With r2SCAN with HSE06 band edges, we obtain for Co_i in disilicon dinitride oxide (Si2ON2) (Cmc21) (optimal growth conditions for doping, Co at 0 eV on a chemical-potential scale where the pure element is 0) (remark: a lower state may be missing; an unsure finite-size correction; not checked against measurements) a formation energy in the +2 charge state with the Fermi level at the valence band maximum of -1.93 eV, a formation energy in the -3 charge state with the Fermi level at the valence band maximum of 20.39 eV and a formation energy in the -4 charge state with the Fermi level at the valence band maximum of 27.47 eV.

Calculations on N_i in polar orthorhombic hafnium oxide (Pca21) (optimal growth conditions for doping, N at -1.03 eV on a chemical-potential scale where the pure element is 0) with r2SCAN with HSE06 band edges (remark: a lower state may be missing; not checked against measurements) yield a formation energy in the -3 charge state with the Fermi level at the valence band maximum of 15.12 eV and a midgap formation energy of 5.31 eV.

With r2SCAN with HSE06 band edges, we obtain for Zn_i in cubic yttrium oxide (Ia-3) (optimal growth conditions for doping, Zn at 0 eV on a chemical-potential scale where the pure element is 0) (remark: a lower state may be missing; the guest may have taken a host atom's site; not checked against measurements) a formation energy in the -2 charge state with the Fermi level at the valence band maximum of 14.47 eV.

Calculations on interstitial K in β-Ga2O3 (C2/m) (in the growth that favours it most, with chemical potentials relative to the elements of -1.52 eV for K) with r2SCAN with HSE06 band edges (remark: a lower state may be missing; not checked against measurements) yield a formation energy in the +1 charge state with the Fermi level at the valence band maximum of 2.40 eV and a midgap formation energy of 4.50 eV.

With r2SCAN with HSE06 band edges, we obtain for Sn_Al in Al7ScN8 (Cm) (ordered alloy, 2a site coordinated by 4 N at an average distance of 1.91 Å, under the growth conditions most favorable for this defect, Δμ_Sn = 0 eV and Δμ_Al = -2.23 eV relative to the elemental phases) (remark: the host itself is unstable; the chemical potentials are unsure; an unsure finite-size correction; not checked against measurements) a formation energy in the -4 charge state with the Fermi level at the valence band maximum of 24.22 eV.

Calculations on Br_O in hexagonal lanthanum oxide (P-3m1) (occupying 1a, 6 La + 6 O coordination at an average 2.94 Å, most favourable growth limit (Br at -3.84 eV, O at -6.12 eV relative to the elements)) with r2SCAN with HSE06 band edges (remark: a lower state may be missing; not checked against measurements) yield a formation energy in the +1 charge state with the Fermi level at the valence band maximum of -2.15 eV and a midgap formation energy of 0.49 eV.

With r2SCAN with HSE06 band edges + a hydrogenic model with r2SCAN's band mass, we obtain for Ce_In in wurtzite indium nitride (P63mc) (μ_Ce = -3.43 eV and μ_In = 0 eV, referenced to the elements) (remark: an unsure finite-size correction; not checked against measurements) a formation energy in the 0 charge state with the Fermi level at the valence band maximum of -0.14 eV.

Calculations on Zn_i in rutile germanium dioxide (P42/mnm) (optimal growth conditions for doping, Zn at -0.7 eV on a chemical-potential scale where the pure element is 0) with r2SCAN with HSE06 band edges (remark: a lower state may be missing; not checked against measurements) yield a formation energy in the +2 charge state with the Fermi level at the valence band maximum of -1.56 eV and a midgap formation energy of 2.19 eV.

With r2SCAN+rVV10 with HSE06 band edges + a hydrogenic model with r2SCAN's band mass, we obtain for Hf on As's site in α-As2Te3 (C2/m) (on the 4i site with 6 Te neighbours at a mean 2.87 Å, in the growth that favours it most, with chemical potentials relative to the elements of -2.98 eV for Hf and 0 eV for As) (remark: not checked against measurements) a formation energy in the 0 charge state with the Fermi level at the valence band maximum of 0.88 eV.

With r2SCAN with HSE06 band edges, we obtain for Te_C in carbon (C) (Fd-3m) (growth conditions chosen to minimise the dopant's formation energy, chemical potentials of 0 eV (Te) and 0.12 eV (C) referenced to the elements) (remark: not converged with the cell's size; an unsure finite-size correction; not checked against measurements) a formation energy in the +2 charge state with the Fermi level at the valence band maximum of 13.48 eV and a midgap formation energy of 18.78 eV.

With r2SCAN with HSE06 band edges, we obtain for Ni_i in rutile (titanium dioxide) (optimal growth conditions for doping, Ni at 0 eV on a chemical-potential scale where the pure element is 0) (remark: a lower state may be missing; not converged with the cell's size; not checked against measurements) a formation energy in the +1 charge state with the Fermi level at the valence band maximum of -0.87 eV.

Calculations on Ru_i in Al7GaN8 (Cm) (alloy with ordered site occupancies, growth conditions best suited to forming the defect, μ_Ru − μ_Ru(elemental) = -0.79 eV) with r2SCAN with HSE06 band edges (remark: a lower state may be missing; an unsure finite-size correction; not checked against measurements) yield a formation energy in the +4 charge state with the Fermi level at the valence band maximum of 2.80 eV, a formation energy in the +3 charge state with the Fermi level at the valence band maximum of 2.33 eV, a formation energy in the +2 charge state with the Fermi level at the valence band maximum of 3.15 eV and a midgap formation energy of 8.38 eV.

With r2SCAN+rVV10 with HSE06 band edges, we obtain for W_i in In4AsP3 (P-43m) (alloy with ordered site occupancies, growth conditions best suited to forming the defect, μ_W − μ_W(elemental) = -0.17 eV) (remark: a lower state may be missing; an unsure finite-size correction; not checked against measurements) a formation energy in the +4 charge state with the Fermi level at the valence band maximum of 3.19 eV.

Calculations on Cr_i in wurtzite cadmium sulfide (P63mc) (optimal growth conditions for doping, Cr at -0.45 eV on a chemical-potential scale where the pure element is 0) with r2SCAN+rVV10 with HSE06 band edges (remark: a lower state may be missing; an unsure finite-size correction; not checked against measurements) yield a formation energy in the +3 charge state with the Fermi level at the valence band maximum of -1.16 eV.

With r2SCAN with HSE06 band edges, we obtain for B_Hf in zircon-type hafnium silicate (growth conditions chosen to minimise the dopant's formation energy, chemical potentials of -4.7 eV (B) and -9.45 eV (Hf) referenced to the elements) (remark: not checked against measurements) a formation energy in the +3 charge state with the Fermi level at the valence band maximum of 3.57 eV, a formation energy in the +2 charge state with the Fermi level at the valence band maximum of 4.12 eV, a formation energy in the +1 charge state with the Fermi level at the valence band maximum of 4.79 eV, a formation energy in the -1 charge state with the Fermi level at the valence band maximum of 7.18 eV and a midgap formation energy of 3.56 eV.

With r2SCAN with HSE06 band edges, we obtain for B_Hf in HZO (HfZrO4) (P21) (ordered alloy, B and Hf chemical potentials of 0 and 0 eV, respectively, referenced to the pure elements) (remark: not checked against measurements) a formation energy in the +3 charge state with the Fermi level at the valence band maximum of 4.92 eV, a formation energy in the +2 charge state with the Fermi level at the valence band maximum of 5.47 eV, a formation energy in the +1 charge state with the Fermi level at the valence band maximum of 6.23 eV, a formation energy in the -1 charge state with the Fermi level at the valence band maximum of 8.54 eV and a midgap formation energy of 5.69 eV.

With r2SCAN with HSE06 band edges, we obtain for Ni_Si in diamond cubic silicon (growth conditions chosen to minimise the dopant's formation energy, chemical potentials of -1.05 eV (Ni) and 0 eV (Si) referenced to the elements) (remark: not checked against measurements) a formation energy in the 0 charge state with the Fermi level at the valence band maximum of 2.85 eV, a formation energy in the -1 charge state with the Fermi level at the valence band maximum of 3.58 eV, a formation energy in the -2 charge state with the Fermi level at the valence band maximum of 4.86 eV and a midgap formation energy of 2.85 eV.

Calculations on As on Ta's site in ferroelectric LiTaO3 (R3c) (in the growth that favours it most, with chemical potentials relative to the elements of -0.26 eV for As and -6.03 eV for Ta) with r2SCAN with HSE06 band edges (remark: not checked against measurements) yield a formation energy in the 0 charge state with the Fermi level at the valence band maximum of 1.28 eV, a formation energy in the -1 charge state with the Fermi level at the valence band maximum of 5.43 eV, a formation energy in the -2 charge state with the Fermi level at the valence band maximum of 8.82 eV and a midgap formation energy of 1.28 eV.

With DFT-HSE06, we obtain for Sn on Ca's site in CaF2 (Fm-3m) (with the pure elements as reservoirs) (remark: not checked against measurements) a formation energy in the -4 charge state with the Fermi level at the valence band maximum of 40.22 eV.

Calculations on La_Sn in rutile tin dioxide (P42/mnm) (growth conditions chosen to minimise the dopant's formation energy, chemical potentials of -8.19 eV (La) and -3.41 eV (Sn) referenced to the elements) with r2SCAN with HSE06 band edges (remark: not checked against measurements) yield a formation energy in the +1 charge state with the Fermi level at the valence band maximum of 4.26 eV, a formation energy in the -1 charge state with the Fermi level at the valence band maximum of 5.17 eV and a midgap formation energy of 3.74 eV.

With DFT-HSE06, we obtain for Ni_Mo in 2H-molybdenum disulfide (Δμi = 0 for all elements, relative to the elemental phases) (remark: a hybrid suits this metal reservoir poorly; not checked against measurements) a formation energy in the 0 charge state with the Fermi level at the valence band maximum of 4.90 eV and a formation energy in the -4 charge state with the Fermi level at the valence band maximum of 9.29 eV.

Calculations on substitutional vanadium in diamond-cubic germanium (Fd-3m) (growth conditions chosen to minimise the dopant's formation energy, chemical potentials of -0.68 eV (V) and 0 eV (Ge) referenced to the elements) with r2SCAN with HSE06 band edges (remark: an unsure finite-size correction; not checked against measurements) yield a formation energy in the -1 charge state with the Fermi level at the valence band maximum of 2.54 eV, a formation energy in the -2 charge state with the Fermi level at the valence band maximum of 3.63 eV and a midgap formation energy of 2.16 eV.

With r2SCAN+rVV10 with HSE06 band edges, we obtain for B on Sb's site in zinc-blende InSb (F-43m) (in the growth that favours it most, with chemical potentials relative to the elements of 0 eV for B and -0.41 eV for Sb) (remark: an unsure finite-size correction; not checked against measurements) a formation energy in the -2 charge state with the Fermi level at the valence band maximum of 2.92 eV and a midgap formation energy of 2.56 eV.

With r2SCAN with HSE06 band edges, we obtain for Se on Ge's site in GeSi3 (P-4m2) (an ordered alloy, in the growth that favours it most, with chemical potentials relative to the elements of -0.77 eV for Se and 0 eV for Ge) (remark: not checked against measurements) a formation energy in the +2 charge state with the Fermi level at the valence band maximum of 1.20 eV, a formation energy in the +1 charge state with the Fermi level at the valence band maximum of 1.55 eV, a formation energy in the 0 charge state with the Fermi level at the valence band maximum of 2.39 eV and a midgap formation energy of 2.02 eV.